Computed values

formula  symmetry  system  theory  average Si–O bond length over 2 bonds to the defect Si [angstrom]
monoclinic hafnium oxide  P2₁/c, monoclinic  niobium on the hafnium site next to silicon on the hafnium site, charge state -1, C1 symmetry  RPBE at r²SCAN's lattice  1.727